Q: What does DFT (r2SCAN) give for TmY2N3 [P-3m1]?
A: The formation energy is -2.01 eV/atom.

Q: What does r2SCAN+rVV10 give for AgSeCl [C2/m]?
A: The formation energy is -0.38 eV/atom.

Task: estimate the DFT (r2SCAN) result for Y2Pd [Pnma].
Answer: formation energy -0.62 eV/atom

Q: What does DFT (r2SCAN) give for LiMgP [Pnma]?
A: The formation energy is -0.89 eV/atom.

Q: What does DFT (r2SCAN) give for ScRuSn [I4/mmm]?
A: The formation energy is -0.66 eV/atom.

Task: estimate the DFT (r2SCAN) result for SrTcN3 [C2/c].
Answer: formation energy -0.54 eV/atom

Task: estimate the DFT (r2SCAN) result for IrPt2Zn3 [Cmmm].
Answer: formation energy -0.49 eV/atom

Q: What does DFT (r2SCAN) give for Pd2Ag5Ga [Pbam]?
A: The formation energy is -0.17 eV/atom.

Task: estimate the DFT (r2SCAN) result for YAg7F12 [P-1].
Answer: formation energy -1.81 eV/atom

Q: What does r2SCAN+rVV10 give for C12H30CdI10N6O6 [P-1]?
A: The formation energy is -0.43 eV/atom.

Task: estimate the DFT (r2SCAN) result for Ca2CuIrO6 [P21/c].
Answer: formation energy -1.83 eV/atom

Q: What does DFT (r2SCAN) give for Ti2VZn2 [C2/m]?
A: The formation energy is -0.14 eV/atom.

Q: What does DFT (r2SCAN) give for BaZn4Ga2 [Cmmm]?
A: The formation energy is -0.25 eV/atom.

Task: estimate the r2SCAN+rVV10 result for (NH4)2MoS4 [Pnma].
Answer: formation energy -0.46 eV/atom

Task: estimate the DFT (r2SCAN) result for YSi3 [I4/mmm].
Answer: formation energy -0.32 eV/atom

Q: What does r2SCAN+rVV10 give for Lu6MoSb2 [P-62m]?
A: The formation energy is -0.60 eV/atom.

Q: What does r2SCAN+rVV10 give for SbTe3 [C2/m]?
A: The formation energy is 0.03 eV/atom.

Task: estimate the DFT (r2SCAN) result for SrCu2GaS4 [I-42m].
Answer: formation energy -0.99 eV/atom

Q: What does r2SCAN+rVV10 give for Pb5Ga2Cl12 [C2/m]?
A: The formation energy is -1.24 eV/atom.

Q: What does DFT (r2SCAN) give for CoFeS3 [Cmc21]?
A: The formation energy is -0.42 eV/atom.

Q: What does DFT (r2SCAN) give for KPr(SeO4)2 [P21/c]?
A: The formation energy is -1.70 eV/atom.

Q: What does DFT (r2SCAN) give for Ca2Pd3Au4 [Fmmm]?
A: The formation energy is -0.62 eV/atom.

Q: What does DFT (r2SCAN) give for Co4Pd3 [I4/mmm]?
A: The formation energy is 0.03 eV/atom.

Task: estimate the DFT (r2SCAN) result for UW4C4 [P4/m].
Answer: formation energy -0.17 eV/atom

Q: What does DFT (r2SCAN) give for Dy4CrGa12 [Im-3m]?
A: The formation energy is -0.56 eV/atom.

Task: estimate the DFT (r2SCAN) result for VWMo6 [P4/mmm].
Answer: formation energy -0.06 eV/atom

Q: What does r2SCAN+rVV10 give for Mn2IrTe6 [P-31m]?
A: The formation energy is -0.35 eV/atom.

Q: What does DFT (r2SCAN) give for MnTa4Se8 [P63/mmc]?
A: The formation energy is -0.97 eV/atom.

Q: What does DFT (r2SCAN) give for La2Pd6Si [P-3m1]?
A: The formation energy is -0.86 eV/atom.

Q: What does DFT (r2SCAN) give for Ba5Sr4Mg [P4/mmm]?
A: The formation energy is -0.02 eV/atom.

Q: What does DFT (r2SCAN) give for Sc7Pt2Se2 [Imm2]?
A: The formation energy is -1.24 eV/atom.

Task: estimate the r2SCAN+rVV10 result for Cs2BiBr5 [Pnma].
Answer: formation energy -1.49 eV/atom